| crystal | space group | case | functional | remark | result |
|---|---|---|---|---|---|
| zinc-blende CdO | - | ε_biax = -1% in the (110) plane | LDA | - | energy relative to the unstrained structure 0.987 meV per atom; mean in-plane stress (negative in compression) -0.989 GPa |
| ZnMg2Cl6 | C2/m, monoclinic | ε_biax = +1% in the (001) plane | PBE+D3(BJ) | - | energy relative to the unstrained structure 0.996 meV per atom; mean in-plane stress (negative in compression) 0.868 GPa |
| ReO3-type WO3 | - | ε_biax = +1% in the (001) plane | PBE | - | energy relative to the unstrained structure 4.838 meV per atom; mean in-plane stress (negative in compression) 6.139 GPa |
| Pb2Sn2I7Br | - | sheet, +4% biaxial strain in its plane | PBE | - | energy relative to the unstrained structure 10.28 meV per atom; mean normal membrane stress (tension positive) 0.652 N/m |
| NiCo5 | P2/m, monoclinic | ε_biax = +0.75% in the (001) plane | CHGNet 0.3.0 (machine-learned potential) | - | energy relative to the unstrained structure 0.925 meV per atom; mean in-plane stress (negative in compression) 1.969 GPa |
| Ga2InN2Sb | Imm2, orthorhombic | ε_biax = +1% in the (001) plane | PBEsol | doubtful | energy relative to the unstrained structure 1.436 meV per atom |
| zinc-blende ZnTe | - | ε_biax = -1% in the (001) plane | r2SCAN+D3(BJ) | - | energy relative to the unstrained structure 1.407 meV per atom; mean in-plane stress (negative in compression) -0.746 GPa |
| Cs2AgBiBr6 | Fm-3m | -0.8% biaxial strain in the (001) plane | PBEsol | - | energy relative to the unstrained structure 0.783 meV per atom; mean in-plane stress (negative in compression) -0.438 GPa |
| W3GeSi5 | Imm2, orthorhombic | ε_biax = +0.8% in the (001) plane | PBE | - | energy relative to the unstrained structure 2.542 meV per atom; mean in-plane stress (negative in compression) 3.745 GPa |
| GeSi3O8 | Cmmm, orthorhombic | ε_biax = +1.6% in the (001) plane | SevenNet-0 (machine-learned potential) | - | energy relative to the unstrained structure 5.710 meV per atom; mean in-plane stress (negative in compression) 6.500 GPa |
| AlNiCo | P3m1, trigonal | (10-10) biaxial strain, ε∥ = -2.25%, ε⊥ = 0 | MACE-MPA-0 (machine-learned potential) | - | energy relative to the unstrained structure 15.84 meV per atom; mean in-plane stress (negative in compression) -10.04 GPa |
| Li2AgHF2 | P-3m1 | -1.5% biaxial strain in the (0001) plane | WC | - | energy relative to the unstrained structure 1.752 meV per atom; mean in-plane stress (negative in compression) -1.917 GPa |